* one Mn atom on free-standing monolayer graphene with a single C vacancy at 4% biaxial stretching: rev-vdW-DF2 on r²SCAN+rVV10 geometries (remark: the same calculation in r2SCAN+rVV10 missed its lab check) binding strength at the deepest site, measured from the isolated atom (positive if bound) 7.18 eV, ΔETS for atom permeation, referenced to the gas-phase atom -5.81 eV, most favorable site energy, adatom on the perfect sheet as reference -6.72 eV, ΔETS for passing through the sheet (ref. adatom on pristine sheet) -5.35 eV
* CH2CHCH2(ads) layer on NiSi(010) (Ni/Si-term., b < a < c), supercell area of 1.16 nm²: rev-vdW-DF2 Φ at 4.3 adsorbates per nm² 3.78 eV, Bader net charge per adsorbed species (mean) at 4.3/nm² -1.12 e, Φ at 5.2 adsorbates per nm² 3.86 eV, Bader net charge per adsorbed species (mean) at 5.2/nm² -0.91 e, Φ at 6.9 adsorbates per nm² 3.98 eV, Bader net charge per adsorbed species (mean) at 6.9/nm² -0.65 e
* Ta(NtBu)(NEt2)3 adsorbed on bare Cu(111), molecular adsorption, coverage 0.67 nm⁻²: rev-vdW-DF2 (remark: the same calculation in r2SCAN+rVV10 missed its lab check) adsorption energy (negative if bound) -1.20 eV
* Si0.5Ge0.5(100)-2×1 with 1 ML of H (one on every dimer atom), O atom (in ClMoO2; bonded to Mo; one of 2 alike) of the adsorbed product of the step Si-H* + MoO2Cl2 → Si-MoO2Cl* + HCl, adsorbate coverage of 0.82 per nm²: r²SCAN on r²SCAN+rVV10 geometries (remark: one random arrangement of the alloy; the product may have lower forms; less sure, as electrons probably drifted into a level that the hole pulls down) Q_Bader of O (final state, incl. core-hole charge) -0.57 e, adsorbate Bader electron gain in the core-hole state (overstates charge transfer) 0.63
* gas-phase reaction Pb(OtBu)2 → Pb(OtBu) + OtBu: PBE0-D3(BJ) interatomic distance from lead to the oxygen atom of the leaving ligand in the reactant 2.103 Å, total Wiberg-Mayer bond order to the leaving ligand 0.77, inverse compliance constant of the breaking bond 219 N/m, q_Bader(LG), reactant (LG = leaving group) -0.63 e, unrelaxed electronic dissociation energy 317 kJ mol⁻¹
* clean 2×1-reconstructed Si(001) surface with one Sn atom at the nearest like surface site to which the reaction site is not bonded, reaction SiH2Cl2(g) → SiHCl2* + H* (dissociative adsorption) at the two atoms of one dimer (bare Si and bare Si), 2.36 nm² supercell: transition-state theory on r²SCAN+rVV10 (remark: this method missed its lab check on barriers) log10 k (s⁻¹) for barrier crossing from the adsorbed state, 800 °C 10.6, log10 k (s⁻¹) for barrier crossing from the adsorbed state, 1000 °C 10.8
* layer of adsorbed C5H7O2 on a Rh(111) slab, 1.01 nm² cell, acac: acetylacetonate: rev-vdW-DF2 Φ at 4.0 adsorbates per nm² 3.46 eV, Bader net charge per adsorbed species (mean) at 4.0/nm² -0.57 e, Φ at 5.0 adsorbates per nm² 4.55 eV, Bader net charge per adsorbed species (mean) at 5.0/nm² -0.47 e
* Si + Nb system (two neutral atoms in free space), ΔE = E_pair − ΣE_atom, lowest electronic state identified: scalar-relativistic ωB97M-V (remark: not checked against measurements) pair potential V(r) at r = 0.5 Å 1119.4 eV, pair potential V(r) at r = 0.6 Å 629.5 eV, pair potential V(r) at r = 0.7 Å 386.0 eV, pair potential V(r) at r = 0.8 Å 250.5 eV, pair potential V(r) at r = 0.9 Å 165.0 eV, pair potential V(r) at r = 1 Å 106.9 eV
* tetragonal MoSi2(112) slab with one atom of its terminating Si plane replaced by Ta: rev-vdW-DF2 (remark: this method missed its lab check on pure metals) E_sub (Ta replacing Si, solid Ta and Si as references) 1.44 eV, segregation energy relative to the equivalent site 4.4 Å below the surface (negative if this site is favored) -0.13 eV
* the aqueous equilibrium [Ti(OH)4(H2O)2] + NH3 ⇌ [Ti(NH3)(OH)4] + 2 H2O: ωB97M-V/SMD//B3LYP-D4 with 12 explicit outer waters plus a DLPNO-CCSD(T) correction found without them (remark: not checked against measurements, and ωB97M-V/SMD's mean absolute error on binding constants is 1.8 log units) log K at 25 °C 4.2
* +2 charge state of a peroxide created by self-trapping of holes in a-In-Ga-O (In-to-Ga ratio of 3 to 1), on atoms no more than a few Å from an O site at the VB top that originally had one Ga–O bond of 1.82 Å and In–O bonds of 2.06 and 2.10 Å: DD-PBE0 (remark: a learned potential made the glass; not checked against measurements, and a related check on crystals missed; a single hole may be bound too weakly; one site in one model; includes a lasting rearrangement of the glass) effective U parameter (correlation energy) -0.92 eV
* beta-Ga2O3, substitutional Na impurity at the Ga site (Na_Ga), charge -1, spin 1/2, on the Ga site with 6 O at a mean 2.00 Å, about C1 symmetry, nucleus: O with 2 Ga at 1.90 to 2.05 Å and 1 Na at 2.28 Å, with the most spin: PBEsol on HSE06 geometries ¹⁷O Fermi contact term -24.7 MHz, A_dip(¹⁷O) (A∥ = A_iso + 2A_dip) -81.7 MHz, quadrupolar coupling constant χ of oxygen-17 -7.33 MHz, net spin within the atom's Voronoi cell 0.564 electrons
* gaseous Ga(NEt2)2, name: bis(diethylamido)gallium: binary-encounter-Bethe (BEB) theory on Hartree-Fock orbitals with an ωB97M-V threshold (remark: not checked against measurements) electron-impact ionization rate constant (Maxwellian EEDF, Te = 2 eV) 1e-15 m³/s, electron-impact ionization rate constant (Maxwellian EEDF, Te = 3 eV) 6.4e-15 m³/s, electron-impact ionization rate constant (Maxwellian EEDF, Te = 5 eV) 3.8e-14 m³/s, electron-impact ionization rate constant (Maxwellian EEDF, Te = 10 eV) 1.9e-13 m³/s
* Ta in #229, Mo diffusion by exchange with a vacancy, Ta-site substitutional–vacancy pair, vacancy also on the Ta site: PBEsol on r²SCAN geometries (remark: not checked against measurements) activation energy for migration in three dimensions 1.34 eV, highest saddle-point energy for solute jumps, relative to the most stable solute–vacancy pair 1.34 eV, solute–vacancy binding energy (positive = attractive) 0.11 eV
* gaseous ZrH4, name: zirconium tetrahydride: ωB97M-V//ωB97X-D3(BJ) zirconium 4d content of the orbital containing the added electron in the relaxed negative ion 96 %, root-mean-square radius of the excess electron's orbital at the optimized anion geometry 1.5 Å
* β-Si3N4(0001) with 6.0 NH2 and 6.0 NH per nm², etch step (*N)2(*NH)SiF + HF(g) → (*N)2SiF2···*NH2 (HF adding across the Si-N back bond (to *NH); biaxially strained by -4%), 1.38 nm² cell: rev-vdW-DF2//r²SCAN+rVV10 (remark: not checked against measurements) E_ads = E(surface + reactant) − E(surface) − E(reactant) -0.47 eV, ΔE_rxn from isolated reactants to product 0.30 eV